Simulation summary

Compound	Case	Method	Remark	log10(uptake rate on Cl-terminated Si / uptake rate on SiO2) at 150 °C (lower bound)	log10(uptake rate on Cl-terminated Si / uptake rate on SiO2) at 250 °C (lower bound)	log10(uptake rate on Cl-terminated Si / uptake rate on SiO2) at 350 °C (lower bound)	Upper bound on log10 of the ratio of the uptake rate on Cl-terminated Si to that on SiO2 at 150 °C	Upper bound on log10 of the ratio of the uptake rate on Cl-terminated Si to that on SiO2 at 250 °C	Upper bound on log10 of the ratio of the uptake rate on Cl-terminated Si to that on SiO2 at 350 °C
chlorine-terminated silicon (100) (2×1, one chlorine per dimer atom) compared to amorphous SiO2 with 4.1 OH groups per square nanometer	initial uptake of tetrakis(ethylmethylamido)hafnium with no inhibitor, p_precursor = 10 Pa	transition-state theory on rev-vdW-DF2//r2SCAN+rVV10 (no better than guessing on published processes)	this method missed its lab check on sticking probabilities; first steps on ideal surfaces, not a film's selectivity; one patch of a glass that a learned potential made; the limits are for a further step that takes 1 s or no time; the slab has a lower form; this approach missed its lab check on selectivity; uptake on Cl-terminated Si is rough; uptake on SiO2 may be too high	-41.7	-38.0	-35.7	-17.9	-16.2	-15.0